Simulation summary

RPBE predicts that ordered Sb-for-Ge substitution (1 per 16 Ge sites) in Ge (germanium) (space group Fd-3m, cubic) (neutral Ge15Sb cell of symmetry R3m) has an average cell edge a reduced to the host unit cell of 5.921 Å.